Relaxed structures from a DFT study of these cases:
- C on O's site with added H near the interface of amorphous SiO2 on amorphous InGaZnO4
- C on O's site near the interface of amorphous SiO2 on amorphous InGaZnO4

They can include metastable forms and reference structures, such as a clean host or a free molecule. Learned potentials proposed many of the starting structures, and made any amorphous part.

A periodic cell (CGa20HIn20O149Si35Zn20, charge +3), relaxed in r2SCAN:
246
Lattice="11 0 0 0 11 0 0 0 26.3236" pbc="T T T"
Si 9.246 10.099 0.123
O 6.837 4.508 0.203
O 7.55 9.958 0.177
O 6.589 1.862 0.365
O 4.493 10.306 0.409
O 9.676 0.549 0.563
Zn 8.718 2.137 0.645
O 4.531 3.784 0.598
Zn 0.438 5.78 0.604
O 1.5 7.46 0.588
Ga 6.192 0.128 0.736
O 1.947 2.525 0.729
O 1.794 10.39 0.805
In 5.371 5.817 0.986
O 9.935 9.012 1.149
O 9.566 5.953 1.201
O 6.759 7.387 1.151
Zn 2.916 3.924 1.903
Ga 0.791 8.83 1.861
In 8.693 7.558 2.082
In 1.673 1.052 2.163
O 9.044 3.137 2.26
O 1.027 4.792 2.271
Zn 4.401 9.515 2.412
O 6.05 10.907 2.539
O 4.255 5.467 2.704
O 2.437 8.54 2.848
Ga 10.618 3.712 2.938
O 3.346 0.012 3.169
O 6.021 2.978 3.151
O 10.752 7.595 3.199
O 0.566 10.391 3.171
O 3.124 2.612 3.334
O 0.509 2.197 3.581
Zn 7.838 2.558 3.614
Zn 3.468 7.061 3.579
In 4.895 1.333 3.756
Ga 5.529 4.607 3.793
O 8.078 8.611 3.844
Zn 0.676 6.023 3.91
O 4.952 8.319 3.896
O 7.037 5.72 3.962
Zn 7.216 10.361 4.029
Ga 2.138 9.954 4.143
O 8.476 0.828 4.38
O 10.197 4.681 4.538
Zn 6.56 7.493 4.576
In 10.604 0.634 4.7
O 2.338 6.223 4.92
Ga 2.422 2.308 5.012
In 9.892 8.297 4.978
O 5.695 10.958 5.293
O 1.834 0.592 5.388
O 4.808 4.786 5.47
O 7.308 3.193 5.613
In 8.238 5.141 5.591
O 4.28 2.166 5.713
O 2.667 9.054 5.658
Zn 4.758 9.195 5.74
O 10.841 9.872 5.871
O 1.831 3.626 6.193
Zn 10.836 3.726 6.21
Ga 3.116 5.001 6.185
O 0.192 7.042 6.2
O 8.584 7.188 6.294
O 10.21 1.879 6.375
In 8.031 1.313 6.454
Ga 1.93 7.563 6.464
O 6.036 7.858 6.547
Ga 5.584 3.497 6.666
Ga 4.662 0.769 6.926
O 8.229 10.245 6.955
O 9.485 4.798 7.311
In 1.981 10.516 7.271
O 3.169 6.442 7.363
Ga 7.581 8.547 7.415
O 4.275 10.059 7.502
O 6.122 1.7 7.59
O 6.639 4.926 7.55
Ga 10.126 6.631 7.67
Zn 10.037 9.91 7.654
Zn 5.28 6.566 7.84
O 4.046 3.978 7.868
O 3.011 1.218 7.982
O 1.673 8.585 8.182
Zn 10.479 1.705 8.386
O 8.537 2.172 8.41
Ga 2.58 2.913 8.442
Ga 8.003 4 8.496
O 9.38 8.186 8.509
O 0.321 10.96 8.644
O 0.748 3.157 8.866
O 0.462 6.024 8.874
O 6.901 8.943 9.136
Ga 6.763 1.38 9.384
In 2.379 6.861 9.368
O 4.465 7.524 9.436
In 4.864 9.555 9.489
O 6.669 3.256 9.808
Zn 4.921 4.158 9.804
Ga 10.88 4.523 9.779
O 9.008 4.789 9.878
Zn 1.114 9.535 9.942
O 5.269 0.504 10.065
O 3.336 2.955 10.217
In 8.563 8.942 10.365
O 6.336 5.885 10.55
O 2.962 10.086 10.633
O 7.96 0.749 10.707
O 3.529 5.511 10.669
In 3.446 1.056 11.011
Ga 8.011 5.716 11.14
O 1.592 7.846 11.095
O 10.484 9.527 11.119
Ga 4.875 6.712 11.217
O 9.957 2.744 11.281
In 7.856 2.713 11.546
Zn 2.403 4.096 11.521
O 0.575 4.913 11.485
O 9.145 7.081 11.558
O 1.652 1.897 12.022
O 4.886 8.41 12.027
Ga 10.904 1.528 12.235
O 7.522 9.286 12.203
O 5.876 2.589 12.32
In 0.402 6.798 12.458
Zn 7.995 0.17 12.599
O 7.948 4.583 12.624
In 2.905 8.884 12.562
Zn 10.189 4.089 12.694
Si 10.841 9.759 12.707
O 9.977 0.108 13.001
O 1.354 10.107 13.068
O 3.857 1.122 13.16
O 4.849 5.766 13.206
Zn 8.514 7.939 13.171
Ga 5.892 9.315 13.349
O 2.378 6.909 13.435
O 6.235 0.162 13.51
Si 5.392 1.568 13.522
O 2.695 4.26 13.485
O 10.353 8.476 13.623
O 8.303 2.013 13.686
In 6.197 4.236 13.822
O 10.89 2.462 13.942
O 10.254 5.571 13.898
Si 3.351 5.698 13.931
In 2.279 2.252 14.041
O 4.304 9.371 14.447
O 7.092 8.276 14.511
Si 9.477 2.168 14.771
O 5.417 2.579 14.787
Si 9.843 5.108 15.402
O 7.146 5.574 15.4
H 9.752 8.907 15.366
O 3.571 5.832 15.521
O 9.312 3.584 15.583
C 8.232 6.118 15.681
O 9.582 0.864 15.759
O 2.059 2.371 16
Si 7.698 7.959 15.965
Si 4.212 9.956 15.975
O 9.066 9.124 16.059
O 2.923 10.908 16.178
O 0.086 5.499 16.303
O 5.564 10.797 16.327
Si 9.251 10.731 16.843
Si 2.578 1.268 17.038
O 4.668 4.04 17.006
Si 3.742 5.351 17.049
O 4.181 8.772 17.082
O 6.716 8.011 17.189
O 6.398 2.026 17.545
O 7.834 10.832 17.501
Si 6.334 0.418 17.615
O 2.285 5.1 17.714
Si 0.693 5.378 17.797
O 3.874 1.721 17.886
O 4.632 6.398 17.908
Si 5.226 7.878 17.928
O 10.395 10.499 17.91
Si 5.049 2.821 17.977
O 1.474 0.996 18.159
O 0.419 6.843 18.434
O 10.842 4.236 18.551
Si 0.166 0.536 18.93
O 5.784 10.936 19.048
O 10.182 1.792 19.218
O 5.554 8.365 19.424
O 5.289 3.354 19.47
Si 10.44 3.283 19.808
Si 0.88 7.229 19.933
O 2.363 7.895 19.895
Si 5.438 9.822 20.162
O 0.555 10.795 20.28
O 3.043 4.228 20.5
O 9.13 3.817 20.605
O 10.863 8.288 20.609
O 3.896 9.932 20.623
O 0.697 3.242 20.825
Si 4.616 4.01 20.765
O 0.919 5.844 20.753
O 5.251 5.479 21.023
Si 1.639 4.483 21.239
Si 3.034 8.681 21.161
Si 0.394 9.63 21.377
O 6.351 9.92 21.474
O 3.894 7.619 22.011
O 1.825 9.277 22.047
O 4.835 3.073 22.057
Si 8.732 3.94 22.178
Si 4.94 6.431 22.29
O 7.426 3.046 22.5
O 10.421 10.123 22.531
O 8.442 5.488 22.603
O 6.338 7.1 22.694
O 1.852 4.665 22.815
O 8.773 8.129 22.884
O 10.024 3.488 23.035
Si 6.44 10.459 23.018
O 5.82 0.945 23.102
Si 5.987 2.539 23.058
Si 7.844 6.855 23.196
O 8.018 10.645 23.326
Si 9.221 9.592 23.439
O 4.331 5.492 23.484
Si 2.874 4.981 24.011
O 5.759 9.497 24.113
O 5.737 3.116 24.549
Si 10.445 3.436 24.598
O 0.61 2.326 24.784
O 2.907 3.589 24.841
O 7.689 6.778 24.831
O 2.334 6.251 24.876
O 9.671 9.531 24.985
O 2.852 0.859 25.211
O 10.803 4.907 25.238
O 2.764 9.036 25.154
Si 2.095 2.311 25.442
O 9.025 3.151 25.372
In 6.292 8.314 25.649
Si 2.717 7.532 25.797
In 8.666 5.218 25.871
Si 2.971 10.423 25.994
Si 5.854 3.239 26.151
O 4.29 7.301 26.284

A periodic cell (CGa20HIn20O149Si35Zn20, charge +3), relaxed in r2SCAN:
246
Lattice="11 0 0 0 11 0 0 0 26.3236" pbc="T T T"
O 6.894 4.529 0.015
Si 9.313 10.089 0.101
O 7.625 9.966 0.165
O 4.709 10.252 0.167
O 6.72 1.883 0.429
O 9.745 0.549 0.542
O 1.555 7.455 0.527
Zn 8.82 2.153 0.637
O 4.649 3.752 0.588
Zn 0.457 5.777 0.57
Ga 6.277 0.144 0.724
O 2.164 2.489 0.734
O 2.036 10.381 0.817
In 5.418 5.794 0.922
O 9.545 5.998 1.003
O 6.63 7.486 1.18
O 10.001 9.029 1.155
In 8.627 7.568 1.881
Ga 0.932 8.749 1.853
Zn 3.019 3.869 1.95
In 1.87 0.998 2.183
O 9.046 3.22 2.227
O 1.071 4.728 2.194
O 6.067 10.8 2.504
Zn 4.606 9.393 2.609
O 4.31 5.42 2.681
O 2.738 8.465 2.823
Ga 10.702 3.625 2.877
O 10.985 7.497 3.072
O 6.014 2.865 3.184
O 0.728 10.246 3.154
O 3.503 10.938 3.301
O 0.455 2.026 3.351
O 3.149 2.547 3.439
Zn 7.856 2.494 3.518
Zn 3.686 7.002 3.724
O 8.178 8.568 3.671
Ga 5.556 4.535 3.785
Zn 0.834 5.924 3.848
O 7.02 5.655 3.929
Zn 7.398 10.293 3.861
In 5.02 1.219 3.973
Ga 2.259 9.836 4.133
O 5.158 8.247 4.244
O 8.548 0.828 4.274
O 10.377 4.545 4.515
In 10.652 0.608 4.661
In 9.989 8.199 4.764
O 2.42 6.172 4.936
Zn 6.848 7.432 4.863
Ga 2.559 2.227 5.159
O 6.157 10.895 5.274
O 1.758 0.575 5.4
In 8.417 4.964 5.372
O 4.772 4.605 5.452
O 7.31 3.168 5.591
O 2.676 9.024 5.705
O 8.591 6.995 5.842
O 10.597 9.848 5.782
O 4.267 1.902 5.906
Zn 5.003 9.318 5.942
O 0.186 7.033 6.115
O 10.115 1.866 6.335
O 1.876 3.569 6.285
Zn 10.877 3.677 6.324
Ga 3.162 4.995 6.277
In 7.916 1.249 6.375
Ga 1.909 7.523 6.472
Ga 5.64 3.522 6.723
O 6.215 7.948 6.909
In 1.993 10.499 7.236
O 9.448 4.801 7.294
O 3.026 6.408 7.436
Ga 10.013 6.648 7.519
O 8.171 10.518 7.489
Ga 4.505 0.982 7.631
O 6.137 1.842 7.618
Zn 10.033 9.827 7.63
O 4.275 10.155 7.55
O 6.587 4.923 7.666
O 4.008 3.909 7.896
Ga 7.509 8.839 7.868
O 2.746 1.257 8.208
O 1.575 8.652 8.19
Zn 10.352 1.676 8.345
Zn 5.653 6.609 8.34
O 9.205 8.136 8.3
Ga 2.391 3.039 8.421
O 0.299 0.008 8.484
O 8.495 2.244 8.464
Ga 7.967 4.053 8.588
O 0.553 3.253 8.736
O 0.366 6.174 8.786
Ga 6.799 1.483 9.41
In 2.293 6.968 9.379
O 4.358 7.634 9.474
Ga 10.778 4.68 9.641
O 6.828 9.093 9.58
O 5.026 0.717 9.696
In 4.747 9.619 9.719
Zn 4.832 4.114 9.811
O 6.623 3.307 9.936
O 8.946 4.896 9.935
Zn 0.919 9.631 9.95
O 3.116 3.047 10.231
O 6.28 6.111 10.417
O 3.48 5.578 10.574
O 2.822 10.117 10.725
In 8.359 9.641 10.842
O 7.666 0.716 10.854
In 3.124 1.129 10.94
O 10.324 10.311 10.854
O 1.365 8.009 11.075
Ga 7.926 5.864 11.192
O 0.52 4.971 11.318
Ga 4.782 6.744 11.302
O 9.785 2.494 11.406
Zn 2.365 4.29 11.505
O 8.964 7.319 11.654
Ga 10.592 0.876 11.837
In 7.761 2.702 11.793
O 1.276 1.587 11.98
O 4.753 8.523 12.014
In 0.129 6.908 12.327
O 5.736 2.556 12.369
Zn 10.588 3.818 12.585
O 7.638 4.678 12.582
In 2.695 8.918 12.702
O 7.553 9.511 12.778
O 3.608 1.131 13.034
O 4.575 5.751 13.082
O 9.898 0.024 13.398
O 2.451 4.191 13.432
O 2.176 6.871 13.384
Si 5.1 1.563 13.519
Zn 8.444 7.94 13.494
Ga 5.721 9.261 13.479
O 10.269 5.49 13.637
O 5.933 0.171 13.663
Zn 7.905 0.241 13.697
O 1.307 10.052 13.73
O 10.308 8.337 13.76
In 5.991 4.293 13.887
Si 3.116 5.635 13.898
In 1.923 2.106 13.973
O 8.21 2.129 13.988
O 10.846 2.688 14.125
Si 10.784 9.861 14.165
O 6.669 7.737 14.281
O 4.091 9.216 14.501
O 5.083 2.607 14.739
Si 9.455 2.552 14.969
Si 9.919 5.397 15.21
O 9.104 4.043 15.527
O 6.462 5.365 15.529
O 3.436 5.621 15.483
Si 6.964 6.85 15.634
C 8.846 6.877 15.631
O 10.323 10.004 15.718
O 2.171 2.163 15.945
O 0.231 5.501 16.119
H 9.373 7.707 16.108
Si 4.015 9.737 16.067
O 9.706 1.537 16.19
O 5.377 10.576 16.281
O 2.725 10.643 16.383
O 7.883 10.741 16.497
Si 9.48 0.011 16.675
O 6.48 7.614 16.95
O 4.532 3.77 17.043
Si 3.638 5.093 17.015
Si 2.472 1.097 17.101
O 4.053 8.53 17.132
Si 6.496 0.169 17.27
O 6.325 1.773 17.386
O 2.183 4.843 17.69
Si 0.674 5.409 17.673
O 4.452 6.145 17.939
Si 5.133 7.59 17.886
O 3.784 1.469 17.986
Si 5.002 2.539 17.957
O 1.226 1.025 18.118
O 0.623 6.927 18.249
O 9.938 10.76 18.185
O 10.629 4.492 18.501
O 6.417 10.548 18.759
Si 10.941 0.725 19.033
O 10.057 2.047 19.325
O 5.678 8.104 19.32
O 5.37 3.084 19.437
O 2.613 8.051 19.632
Si 1.152 7.348 19.715
Si 10.351 3.554 19.799
Si 5.817 9.619 19.936
O 0.403 0.021 20.393
O 3.131 4.031 20.425
O 0.148 8.393 20.435
O 4.291 9.96 20.372
O 1.292 5.998 20.584
O 0.671 3.474 20.715
Si 4.707 3.852 20.683
O 9.13 4.125 20.722
O 5.289 5.355 20.886
Si 3.315 8.787 20.907
Si 1.779 4.556 21.107
Si 0.603 9.704 21.293
O 6.686 9.754 21.28
O 4.064 7.639 21.784
O 2.142 9.497 21.757
O 4.936 3.011 22.043
Si 5.033 6.388 22.103
Si 8.816 3.953 22.301
O 7.521 3.034 22.543
O 6.495 6.953 22.461
O 10.759 9.868 22.636
O 1.943 4.69 22.703
Si 6.698 10.357 22.803
O 6.032 0.828 22.873
O 8.911 8.034 22.892
Si 6.088 2.424 23.002
O 10.142 3.38 23.029
O 8.551 5.389 23.087
O 8.273 10.594 23.141
Si 7.867 6.874 23.258
O 4.399 5.54 23.364
Si 9.418 9.499 23.404
Si 2.947 5.018 23.906
O 6.01 9.379 23.872
O 5.773 2.871 24.536
Si 10.578 3.387 24.588
O 0.748 2.306 24.833
O 2.99 3.648 24.795
O 2.366 6.284 24.758
O 7.587 6.925 24.872
O 9.748 9.505 24.985
O 2.832 9.045 25.09
O 2.996 0.876 25.166
O 10.899 4.888 25.183
Si 2.259 2.332 25.434
O 9.154 3.127 25.372
In 8.71 5.242 25.617
In 6.172 8.431 25.639
Si 2.756 7.532 25.712
Si 3.126 10.425 25.922
Si 5.949 3.2 26.101
O 4.311 7.258 26.198

A periodic cell (CGa20HIn20O149Si35Zn20, net moment 1 μB), relaxed in r2SCAN:
246
Lattice="11 0 0 0 11 0 0 0 26.3236" pbc="T T T"
O 6.877 4.555 0.005
Si 9.302 10.111 0.129
O 7.611 10.011 0.178
O 4.704 10.31 0.161
O 6.703 1.91 0.421
O 9.762 0.576 0.488
O 4.621 3.776 0.536
O 1.522 7.499 0.506
Zn 8.816 2.171 0.638
Zn 0.444 5.804 0.584
O 2.101 2.555 0.668
O 1.99 10.456 0.737
Ga 6.276 0.176 0.766
In 5.426 5.821 0.947
O 9.546 6.044 1.022
O 6.681 7.483 1.17
O 9.969 9.045 1.177
Zn 2.962 3.933 1.902
Ga 0.839 8.75 1.895
In 8.648 7.579 2.007
In 1.768 1.04 2.106
O 9.015 3.23 2.225
O 1.035 4.781 2.209
O 6.074 10.859 2.545
Zn 4.571 9.422 2.605
O 4.267 5.427 2.652
O 2.567 8.494 2.818
Ga 10.65 3.675 2.883
O 6.01 2.961 3.134
O 10.832 7.526 3.114
O 0.65 10.317 3.107
O 3.436 10.959 3.135
O 3.096 2.563 3.307
O 0.436 2.086 3.366
Zn 7.83 2.521 3.548
Zn 3.562 7.017 3.629
In 4.918 1.313 3.764
Ga 5.548 4.607 3.789
O 8.115 8.665 3.752
O 7.049 5.693 3.873
Zn 0.726 5.976 3.925
O 5.078 8.201 4.072
Ga 2.201 9.932 4.105
Zn 7.229 10.353 4.119
O 8.46 0.857 4.369
O 10.311 4.592 4.513
In 10.609 0.628 4.64
Zn 6.786 7.449 4.786
O 2.372 6.216 4.919
In 9.922 8.283 4.858
Ga 2.491 2.296 5.04
O 1.833 0.59 5.302
O 5.661 10.916 5.313
In 8.372 5.026 5.41
O 4.806 4.777 5.467
O 7.265 3.211 5.623
O 2.679 9.05 5.647
O 4.312 2.16 5.688
O 10.808 9.871 5.795
O 8.579 7.046 5.929
Zn 4.786 9.114 5.861
O 1.845 3.644 6.122
O 0.192 7.052 6.122
Ga 3.129 5.018 6.223
O 10.219 1.882 6.311
Zn 10.874 3.717 6.328
In 8.054 1.394 6.494
Ga 1.912 7.569 6.474
Ga 5.575 3.527 6.7
O 6.132 7.888 6.753
Ga 4.651 0.75 6.918
O 8.192 10.349 6.971
In 1.948 10.518 7.22
O 9.445 4.833 7.305
O 3.154 6.465 7.379
Ga 10.014 6.676 7.53
O 6.059 1.732 7.631
Zn 10.018 9.871 7.593
O 4.258 10.059 7.56
O 6.536 4.92 7.677
Ga 7.487 8.771 7.662
O 2.959 1.236 7.86
O 3.969 3.935 7.885
Zn 5.4 6.577 8.054
O 1.627 8.623 8.164
O 9.192 8.18 8.314
Zn 10.411 1.701 8.382
O 8.553 2.299 8.376
Ga 2.5 2.875 8.444
O 0.301 10.994 8.513
Ga 7.946 4.045 8.569
O 0.662 3.225 8.689
O 0.407 6.143 8.761
O 6.79 9.271 9.307
In 2.352 6.925 9.355
Ga 6.423 1.474 9.474
O 4.427 7.567 9.485
Ga 10.862 4.633 9.613
In 4.679 9.602 9.639
Zn 4.802 4.107 9.785
O 6.563 3.31 9.899
O 9.019 4.718 9.956
Zn 0.906 9.581 9.973
O 4.942 0.596 10.133
O 3.074 2.888 10.274
O 7.714 0.814 10.586
O 3.586 5.496 10.575
O 6.487 6.206 10.59
In 8.306 9.813 10.569
O 2.748 10.048 10.816
O 10.302 10.201 10.941
O 1.413 7.874 11.022
In 3.165 1.036 11.204
Ga 8.105 5.754 11.224
O 0.56 4.856 11.324
Ga 4.899 6.692 11.312
Zn 2.41 4.248 11.493
O 9.9 2.281 11.555
O 9.22 7.173 11.648
In 7.85 2.612 11.687
Ga 10.616 0.649 12.046
O 4.719 8.452 12.029
O 1.338 1.13 12.37
O 5.884 2.509 12.406
In 0.265 6.835 12.372
O 7.41 9.599 12.46
Zn 10.527 3.786 12.63
O 7.913 4.528 12.599
In 2.667 8.784 12.657
Zn 8.175 7.943 13.015
O 4.752 5.63 13.09
O 3.71 1.248 13.247
O 2.355 6.714 13.298
O 2.591 4.096 13.424
Ga 5.675 9.313 13.411
Si 5.248 1.631 13.631
O 9.83 10.678 13.578
Zn 7.92 0.176 13.718
O 10.398 5.496 13.683
O 0.774 8.88 13.668
O 5.988 0.17 13.784
In 6.258 4.264 13.942
Si 3.295 5.523 13.872
O 8.314 2.057 14.055
In 1.977 2.168 14.137
O 10.905 2.689 14.206
O 6.653 7.913 14.271
Si 10.495 9.45 14.44
O 9.461 8.121 14.512
O 4.002 9.323 14.454
O 5.335 2.645 14.859
Si 9.511 2.571 15.036
Si 9.942 5.491 15.233
O 9.152 4.093 15.54
O 6.648 5.512 15.478
O 3.52 5.561 15.476
Si 7.11 7.018 15.576
C 9.018 7.135 15.567
Si 4.018 9.771 16.037
O 10.501 10.001 15.959
O 2.143 2.226 16.122
O 0.287 5.511 16.126
O 9.766 1.562 16.284
O 5.396 10.574 16.316
O 2.74 10.69 16.392
H 9.357 7.534 16.528
O 7.946 10.743 16.529
Si 9.536 0.038 16.771
O 6.556 7.702 16.932
Si 3.705 5.108 17.023
O 4.55 3.762 17.119
O 4.064 8.525 17.065
Si 2.495 1.105 17.193
Si 6.54 0.166 17.272
O 6.371 1.766 17.427
O 2.246 4.946 17.726
Si 0.724 5.469 17.664
Si 5.197 7.63 17.813
O 4.55 6.171 17.904
Si 5.043 2.523 17.994
O 3.835 1.441 18.059
O 0.632 6.997 18.232
O 1.293 0.934 18.26
O 9.913 10.814 18.314
O 10.687 4.557 18.517
O 6.479 10.56 18.771
Si 10.959 0.751 19.13
O 10.12 2.112 19.348
O 5.678 8.136 19.285
O 5.42 3.069 19.478
O 2.63 8.138 19.593
Si 1.181 7.417 19.686
Si 10.393 3.623 19.805
Si 5.856 9.63 19.927
O 3.165 4.058 20.421
O 0.181 8.446 20.439
O 4.337 9.999 20.378
O 0.344 0.082 20.536
O 1.355 6.064 20.541
O 0.702 3.552 20.736
Si 4.736 3.856 20.696
O 9.147 4.177 20.7
O 5.326 5.356 20.895
Si 3.348 8.827 20.883
Si 1.823 4.628 21.093
O 6.72 9.747 21.277
Si 0.628 9.726 21.351
O 4.069 7.646 21.737
O 2.187 9.539 21.749
O 4.931 3.014 22.058
Si 5.053 6.413 22.09
Si 8.815 3.988 22.277
O 6.503 7.005 22.432
O 7.522 3.053 22.485
O 1.975 4.802 22.679
O 10.835 9.796 22.73
Si 6.753 10.366 22.796
O 6.082 0.838 22.852
O 8.919 8.042 22.881
Si 6.11 2.435 22.995
O 10.135 3.421 23.009
O 8.531 5.417 23.036
O 8.338 10.61 23.09
Si 7.864 6.892 23.252
O 4.428 5.582 23.361
Si 9.439 9.487 23.432
Si 2.968 5.076 23.905
O 6.085 9.396 23.88
O 5.806 2.889 24.519
Si 10.559 3.434 24.578
O 2.99 3.679 24.736
O 0.741 2.345 24.756
O 2.404 6.337 24.76
O 7.577 6.926 24.855
O 9.697 9.474 25.014
O 3.008 0.928 25.117
O 2.856 9.085 25.077
O 10.903 4.924 25.172
O 9.137 3.161 25.349
Si 2.243 2.372 25.384
In 8.709 5.27 25.674
Si 2.757 7.585 25.737
In 6.204 8.461 25.674
Si 3.123 10.482 25.904
Si 5.939 3.226 26.095
O 4.308 7.313 26.244

A periodic cell (CGa20HIn20O149Si35Zn20, charge +3), relaxed in r2SCAN:
246
Lattice="11 0 0 0 11 0 0 0 26.3236" pbc="T T T"
Si 9.252 10.129 0.095
O 7.554 9.996 0.18
O 6.641 1.928 0.449
O 4.567 10.316 0.371
O 9.681 0.58 0.533
O 4.555 3.787 0.607
Zn 0.417 5.807 0.584
O 1.496 7.493 0.552
Zn 8.75 2.179 0.718
O 2.008 2.582 0.737
Ga 6.241 0.187 0.766
O 1.849 10.443 0.797
In 5.393 5.813 0.939
O 9.528 6.004 1.104
O 9.95 9.051 1.13
O 6.716 7.428 1.196
Ga 0.797 8.869 1.84
Zn 2.941 3.975 1.915
In 8.687 7.595 2.046
In 1.701 1.099 2.156
O 9.06 3.19 2.322
O 1.02 4.84 2.273
Zn 4.441 9.571 2.414
O 6.066 10.957 2.561
O 4.295 5.506 2.703
O 2.438 8.584 2.83
Ga 10.638 3.757 2.989
O 3.373 0.057 3.171
O 6.039 3.052 3.202
O 10.743 7.627 3.178
O 0.584 10.448 3.154
O 3.157 2.665 3.342
Zn 3.495 7.116 3.532
O 0.548 2.243 3.595
Zn 7.849 2.627 3.677
In 4.915 1.395 3.776
Ga 5.556 4.684 3.838
O 8.099 8.67 3.823
Zn 0.687 6.079 3.89
O 4.965 8.377 3.901
O 7.07 5.769 4.02
Zn 7.251 10.426 4.048
Ga 2.148 9.995 4.127
O 8.489 0.893 4.416
O 10.22 4.741 4.588
Zn 6.593 7.563 4.559
In 10.617 0.686 4.714
O 2.349 6.306 4.884
Ga 2.427 2.363 5.004
In 9.897 8.322 4.97
O 5.729 0.046 5.31
O 1.86 0.647 5.383
O 4.843 4.892 5.541
O 4.301 2.256 5.741
O 7.32 3.264 5.669
In 8.267 5.192 5.666
O 2.679 9.108 5.652
Zn 4.789 9.281 5.716
O 10.835 9.906 5.843
Ga 3.095 5.072 6.117
O 1.851 3.703 6.152
O 0.208 7.085 6.238
Zn 10.863 3.807 6.271
O 8.603 7.233 6.307
O 10.207 1.973 6.363
In 8.052 1.379 6.505
Ga 1.936 7.63 6.47
O 6.076 7.947 6.526
Ga 5.615 3.564 6.733
Ga 4.698 0.874 6.954
O 8.247 10.317 7
In 2.046 10.594 7.251
O 9.504 4.876 7.434
O 3.142 6.455 7.357
Ga 7.604 8.616 7.463
O 4.282 10.15 7.462
O 6.158 1.773 7.658
O 6.678 4.966 7.659
Zn 5.263 6.575 7.665
Ga 10.13 6.729 7.718
Zn 10.076 9.973 7.664
O 4.12 4.015 7.969
O 3.069 1.294 8.052
O 1.715 8.646 8.201
Zn 10.514 1.782 8.371
O 0.417 0.085 8.49
O 8.575 2.22 8.472
Ga 2.646 2.983 8.536
O 9.356 8.265 8.523
Ga 8.066 4.049 8.637
O 0.798 3.253 8.784
O 0.454 6.153 8.972
O 4.524 7.654 9.244
O 6.885 9.024 9.174
In 2.4 6.961 9.384
In 4.863 9.691 9.442
Ga 6.781 1.431 9.484
Zn 5.007 4.173 9.833
Ga 10.997 4.574 9.784
Zn 1.082 9.596 9.936
O 6.756 3.296 9.953
O 5.206 0.611 10.061
O 9.121 4.705 10.105
O 3.313 3.028 10.356
In 8.548 9.177 10.406
O 3.714 5.679 10.59
O 2.959 10.025 10.686
O 10.382 10.095 10.711
O 7.888 0.676 10.81
O 6.455 5.883 10.78
Ga 5.049 6.965 10.895
In 3.335 1.056 10.992
O 1.5 7.902 11.151
O 10.017 2.384 11.284
Ga 8.157 5.738 11.334
O 0.897 4.814 11.437
Ga 10.637 0.662 11.641
O 9.182 7.22 11.572
In 7.966 2.67 11.71
Zn 2.796 4.358 11.685
O 1.386 1.194 11.943
O 4.798 8.354 12.059
O 7.471 9.249 12.256
O 5.882 2.505 12.379
In 0.279 6.738 12.358
Zn 10.955 3.528 12.564
In 2.781 8.875 12.643
Zn 7.964 0.064 12.804
O 7.822 4.603 12.877
O 3.769 1.071 13.1
O 9.984 10.747 13.236
Zn 8.579 8.101 13.302
O 3.691 4.543 13.388
O 10.137 5.244 13.363
Ga 5.809 9.237 13.379
Si 5.298 1.466 13.549
O 2.396 6.889 13.51
O 6.115 0.058 13.557
O 8.389 1.773 13.642
In 5.838 4.129 13.835
O 10.458 8.125 13.775
O 1.379 9.997 13.897
In 1.832 1.17 14.028
O 10.999 2.366 14.065
Si 10.798 9.677 14.16
Si 3.412 5.899 14.268
Si 8.872 5.035 14.412
O 5.042 6.321 14.422
O 4.142 9.262 14.443
O 6.941 8.134 14.491
Si 9.518 2.193 14.735
O 5.407 2.407 14.851
O 7.368 5.597 15.002
O 8.962 3.641 15.199
Si 6.359 6.846 15.274
O 10.192 9.783 15.663
O 2.237 2.047 15.788
O 2.958 5.62 15.776
C 9.842 6.008 15.829
Si 4.027 9.72 16.026
O 9.701 1.298 16.051
O 10.803 5.325 16.276
O 5.357 10.564 16.342
H 9.641 6.951 16.368
O 2.719 10.598 16.378
O 7.845 10.636 16.735
Si 9.439 10.829 16.662
O 6.151 7.02 16.839
Si 2.476 1.09 17.05
O 3.997 8.432 17
O 4.44 3.833 17.073
Si 3.361 5.017 17.228
Si 6.452 0.175 17.359
O 6.301 1.791 17.442
O 1.898 4.611 17.827
Si 0.454 5.301 17.868
Si 4.941 7.451 17.87
O 3.756 1.486 17.96
Si 4.963 2.559 17.958
O 1.221 1.082 18.055
O 10.064 10.626 18.124
O 4.056 6.135 18.169
O 0.464 6.864 18.261
O 10.367 4.423 18.627
O 6.266 10.616 18.866
Si 10.986 0.647 18.98
O 5.621 8.101 19.182
O 10.033 1.908 19.339
O 5.272 3.111 19.445
O 2.446 8.007 19.64
Si 0.989 7.316 19.741
Si 10.224 3.399 19.895
Si 5.675 9.574 19.935
O 4.131 9.868 20.337
O 0.507 10.944 20.322
O 3.045 4.073 20.466
O 10.993 8.357 20.462
O 1.108 5.932 20.552
Si 4.622 3.843 20.717
O 0.581 3.418 20.764
O 8.967 3.901 20.78
O 5.27 5.315 20.931
Si 3.181 8.705 20.922
Si 1.665 4.537 21.144
O 6.482 9.644 21.325
Si 0.513 9.67 21.299
O 3.98 7.561 21.744
O 2.018 9.361 21.826
O 4.821 2.967 22.053
Si 4.979 6.354 22.136
Si 8.684 3.872 22.371
O 6.409 6.968 22.524
O 10.61 9.944 22.58
O 7.389 2.973 22.671
O 1.839 4.758 22.724
Si 6.538 10.3 22.831
O 5.866 0.77 22.873
O 8.85 8.024 22.875
Si 5.937 2.363 23.048
O 8.46 5.369 23.007
O 10.032 3.352 23.088
O 8.117 10.557 23.116
Si 7.825 6.845 23.251
O 4.328 5.51 23.382
Si 9.303 9.51 23.385
Si 2.86 5.049 23.932
O 5.879 9.37 23.967
O 5.579 2.794 24.572
Si 10.484 3.406 24.644
O 0.653 2.306 24.834
O 2.882 3.676 24.803
O 2.349 6.335 24.789
O 7.599 6.905 24.871
O 9.644 9.539 24.962
O 2.801 9.089 25.143
O 2.933 0.923 25.225
O 10.85 4.907 25.209
Si 2.152 2.366 25.447
O 9.071 3.171 25.444
In 8.666 5.265 25.743
In 6.232 8.391 25.689
Si 2.72 7.573 25.766
Si 3.022 10.472 25.985
Si 5.836 3.211 26.106
O 6.78 4.55 26.264
O 4.278 7.316 26.282
